1. amorphous HfO<sub>2</sub> film surface carrying 6.7 fluorine atoms per nm², reaction Hf(PMe3)* + PMe3(g) → Hf(PMe3)2* at a top Hf atom (originally bonded to 5 F and 1 O), simulation cell with a 1.19 nm² cross-section parallel to the surface: ωB97M-V//r2SCAN+rVV10 (remark: not checked against measurements; a state may be metastable; crowded by its periodic images; one patch of a glass that a learned potential made; the surface is metastable, as it has a lower form) ΔE<sub>uptake</sub> of the ligand -0.13 eV
2. amorphous-state AlF<sub>3</sub>, reaction Al* + F* + HI(g) → AlI* + HF(g) at a top Al atom (originally bonded to 5 F), simulation cell with a 1.39 nm² cross-section parallel to the surface: ωB97M-V//r2SCAN+rVV10 (remark: not checked against measurements; one site of one small amorphous model) ΔE<sub>uptake</sub> of the ligand 0.46 eV
3. 5-fold site on the ScF<sub>3</sub>(100) surface, reaction Sc(OCH3)2* + F* + CH3OH(g) → Sc(OCH3)3* + HF(g) at a top Sc atom (originally bonded to 5 F), simulation cell with a 1.62 nm² cross-section parallel to the surface: RPBE//r2SCAN+rVV10 (remark: not checked against measurements; a state may be metastable) ΔE<sub>uptake</sub> of the ligand 1.37 eV
4. bare bixbyite In2O3(111), reaction In* + iPrOH(g) → In(OiPr)* + H* (on O) at a top In atom (originally bonded to 5 O), 1.78 nm² cell: RPBE//r2SCAN+rVV10 (remark: not checked against measurements; a state may be metastable) ΔE<sub>uptake</sub> of the ligand 0.17 eV